Computed values

Q: What does r2SCAN+rVV10 give for an N atom (bonded to 3 Co of the surface) of reacted NF3 (split into N (on Co) and 3 × F (on Co)) on uncovered (0001) face of cobalt (areal coverage of 1.19 per square nanometer) (remark: other products may be lower)?
A: The shortest bond length N-Co (to the surface) is 1.76 Å, the longest bond length N-Co (to the surface) is 1.86 Å and the height above the adsorbate-free surface's top heavy atom is 1.1 Å.